Task: estimate the HSE06 result for the complex formed by an O interstitial and Ga-site Al (Oᵢ–Al(Ga)) in IGZO (space group P2/m, no. 10) (Ga and Zn ordered in rows, charge +1, spin 1/2, about Cs symmetry, nucleus: In with 6 O at 2.13 to 2.36 Å, 2.36 Å from the atom with the most spin).
Answer: ¹¹⁵In nuclear quadrupole coupling constant 214 MHz, EFG asymmetry (Vxx − Vyy)/Vzz 0.35, spin density integrated over the atom's Voronoi cell -0.001 electrons, s-projected spin magnetization within the atom's PAW sphere -0.001 electrons and integrated p spin density inside the atomic PAW sphere -0.002 electrons

Q: What does transition-state theory on r2SCAN+rVV10 give for HfI4 adsorbed on a full inhibitor layer of (dimethylamino)trimethylsilane (bound by SiMe3(NMe2) → SiC5H14N* + ½ H2; 1.9 per nm²), less one molecule per cell, on bare ruthenium(0001) (1.57 nm² supercell) (remark: not checked against measurements; with estimated vibrations)?
A: The Arrhenius activation energy of molecular desorption at 250 °C is 4.91 eV, the lg(A/s⁻¹) for desorption of the undissociated molecule, T = 250 °C is 18.5, the log10 of the molecular desorption rate constant in s⁻¹ at 150 °C is -40.0, the log10 of the molecular desorption rate constant in s⁻¹ at 250 °C is -28.8 and the log10 of the molecular desorption rate constant in s⁻¹ at 350 °C is -21.2.

Task: estimate the HSE06 result for Fe on Al's site in alpha-Al2O3 (space group R-3c) (charge +1, spin 1, about C1 symmetry, nucleus: O with 3 Al at 1.88 to 2.01 Å and 1 Fe at 1.92 Å, 1.92 Å from the atom with the most spin).
Answer: a_iso(¹⁷O) -0.15 MHz, uniaxial hyperfine constant b of the oxygen-17 nucleus (A∥ = a + 2b) 3.63 MHz, ¹⁷O quadrupole coupling constant -4.11 MHz, EFG asymmetry (Vxx − Vyy)/Vzz 0.84, spin density integrated over the atom's Voronoi cell -0.028 electrons and integrated p spin density inside the atomic PAW sphere -0.028 electrons

Task: estimate the harmonic transition-state theory on optB88-vdW//rev-vdW-DF2 result for the reaction Al(CH3)Cl* → Al(CH3)* + Cl* on Mo(111) (remark: the same calculation in rev-vdW-DF2 missed its lab check on barriers).
Answer: log10 k_fwd (s⁻¹) at 200 °C 10.8, log10 k_fwd (s⁻¹) at 300 °C 11.2, log10 k_fwd (s⁻¹) at 400 °C 11.4 and common logarithm of the rate constant of the back reaction in s⁻¹ per site, at 300 °C and unit coverages 9.0

Task: estimate the ωB97M-V without VV10//ωB97X-D3(BJ) result for gaseous InMe(Me-amd) (name: (N,N'-dimethylacetamidinato)(methyl)indium).
Answer: electric dipole moment 2.47 D

Q: What does r2SCAN give for Co_Al at the Σ5 (310)[001] STGB of CsCl-type NiAl (Al-site substitution at the site of greatest compression, GB area per solute 0.78 nm²) (remark: not checked against measurements)?
A: The E_seg relative to a substitutional site in bulk NiAl (negative if bound) is 0.09 eV.

Q: What does r2SCAN+rVV10 give for the band of the bend of GeH bonded to three Ge (mixed with the wag of AsH2 bonded to Ge; 5 modes per cell) at the reacting site after the step AsH3(g) → AsH2* + H* (at two bonded surface atoms (bare Ge and bare Ge)) on otherwise H-terminated Ge(110) (cell area 1.4 nm²) (remark: not checked against measurements; this method's intensities are noisy on Si and Ge, and weak ones by twofold or more; the product may have lower forms)?
A: The IR intensity per cell with the field normal to the surface is 7.5 km/mol.

Q: What does optB88-vdW//r2SCAN+rVV10 give for an inhibitor layer of isopropanol (bound by iPrOH → C3H7O* + H*, opening a bond of the surface) on amorphous SiO2 with 4.1 OH per nm² (1.45 nm² cell) (remark: r2SCAN+rVV10 missed its lab check on layers' densities and losses; one patch of a glass that a learned potential made; sensitive to the site; the slab has a lower form; this layer may not form)?
A: The ΔE per molecule added, θ = 0 → 0.7 nm⁻² is -1.52 eV.

Q: What does LAK on r2SCAN geometries give for a Zn atom (bonded to 4 O; 3.66 Å from the defect) at interstitial H (charge +1; as a hydroxyl; nearest metals Zn at 2.3 Å, In at 2.5 Å, Zn at 2.6 Å, In at 2.7 Å and Zn at 3.2 Å) in a-InGaZnO (In:Ga:Zn = 1:1:2) (remark: such values missed their lab check; a learned potential made the glass)?
A: The ⁶⁷Zn C_Q is 31.7 MHz.

Q: What does transition-state theory on ωB97M(2)//PBE0-D3(BJ) give for the gas-phase reaction AlMe2(NMe2) → AlHMe2 + MeN=CH2 (remark: not checked against measurements; the saddle lies below the separated products)?
A: The decadic logarithm of k∞ in s⁻¹ at a temperature of 200 °C is -5.5, the decadic logarithm of k∞ in s⁻¹ at a temperature of 300 °C is -2.2 and the decadic logarithm of k∞ in s⁻¹ at a temperature of 400 °C is 0.2.

Q: What does RPBE on rescaled rev-vdW-DF2 geometries give for I in place of one W atom 4.6 Å below the W(100) surface (remark: the same calculation in rev-vdW-DF2 missed its lab check on pure metals)?
A: The substitution energy ΔE_sub (I source: HI gas minus 0.5 H₂, W sink: solid W) is 5.91 eV.

Q: What does PBE0-D3(BJ)/SMD//B3LYP-D4 give for aqueous-phase Si–O bond scission in the SiO₂ cluster model Si(OSiH₃)F₂-OSiH₃ by HO₂⁻ without O–O cleavage in the anion (associative attack at 1 molar etchant, with 3 more water molecules included explicitly) (remark: this method missed its lab check; the change with temperature is unreliable)?
A: The log10 of the reaction rate per bond in 1/s from the Eyring equation at 80 °C with 1 M etchant is 2.5.

Task: estimate the RPBE//r2SCAN+rVV10 result for the ligand transfer F* + Hacac → acac* + HF, which hands acac to the added Zr atom (originally bonded to 6 F) on (100) surface of β-ZrF₄ with one ZrF₄ unit added (1.54 nm² surface cell) (remark: r2SCAN+rVV10 missed its lab check on barriers; a higher saddle may lie on the way; a lower path may exist; a surface atom is also pulled from its site; the barrier may be largely the molecule's release from another site; the saddle may be that of another motion).
Answer: reaction barrier with respect to the adsorbed reactant -0.31 eV, saddle-point energy relative to the separated reactants -0.10 eV, reverse barrier from the adsorbed products 0.30 eV and overall barrier height with desorption, max(Ej − Ei) for state j after state i 0.21 eV

Task: estimate the RPBE//rev-vdW-DF2 result for the reaction CCHCHCHC* → CHCHCHC* + C* on Si/Ti-terminated C54-TiSi2(131) (axes a < b < c) (remark: not checked against measurements; the surface itself rearranges).
Answer: ΔrE for separately adsorbed species 0.42 eV

Task: estimate the ωB97M-V//ωB97X-D3(BJ) result for the gas-phase ion-pair formation e⁻ + Rh(MeCp)(C2H4) → Rh(MeCp)⁻ + C2H4⁺ + e⁻ (remark: not checked against measurements).
Answer: thermochemical reaction threshold ΔE(0 K) 11.50 eV

Task: estimate the PBE0-D3(BJ)/SMD//B3LYP-D4 with 12 explicit outer waters result for the acid dissociation [In(C₃H₃O₄)(H₂O)₅]²⁺ ⇌ [In(C₃H₂O₄)(H₂O)₄]⁺ + H₂O + H⁺ in water (ligand, in any protonation state: malonate) (remark: the same calculation in ωB97M-V/SMD missed its lab check; the method's mean absolute error on like measurements is 2.2 log units).
Answer: −log Ka at 25 °C -0.8